Task: estimate the r2SCAN+rVV10 result for indium gallium sulfide (InGa₃S₅) in P1, no. 1.
Answer: formation energy -0.77 eV/atom

Task: estimate the r2SCAN+U result for copper molybdenum oxide (CuMoO₄) in C2/c, no. 15.
Answer: formation energy -1.51 eV/atom
Experiment gives CuMoO4 (P-1) a formation enthalpy of -225 kcal/mol (298 K).

Task: estimate the HSE06 hybrid DFT result for Sr₂ZrSnSi₂O₁₀ in Pna2₁, no. 33.
Answer: formation energy -2.90 eV/atom

Task: estimate the r2SCAN+rVV10 result for In₂Ge₂O₇ in P2₁/c, no. 14.
Answer: formation energy -1.88 eV/atom

Task: estimate the r2SCAN meta-GGA result for copper manganese titanium selenide (Cu₂MnTi₃Se₈) in R-3m, no. 166.
Answer: formation energy -1.01 eV/atom

Q: What does r2SCAN+rVV10 give for CsKPtTe₂Se in P-1, no. 2?
A: The formation energy is -0.86 eV/atom.

Q: What does r2SCAN meta-GGA give for Sr₂₃HgSi₈O₄₀ in P2, no. 3?
A: The formation energy is -3.14 eV/atom.

Task: estimate the r2SCAN meta-GGA result for NaZr₃O₂N₂ in R-3m, no. 166.
Answer: formation energy -2.35 eV/atom

Q: What does r2SCAN meta-GGA give for strontium scandium hafnium nitride (SrSc₇Hf₈N₁₆) in R-3m, no. 166?
A: The formation energy is -2.01 eV/atom.

Q: What does PBE0 give for NaLiCa2Lu2Si2O8F4 in Fdd2?
A: The formation energy is -3.36 eV/atom.

Q: What does r2SCAN meta-GGA give for Ni₅Ag₃ZnIn₉Sn₂ in P3m1, no. 156?
A: The formation energy is -0.10 eV/atom.

Task: estimate the r2SCAN meta-GGA result for hafnium vanadium chromium silicide (Hf₂VCrSi₂) in P-4m2, no. 115.
Answer: formation energy -0.68 eV/atom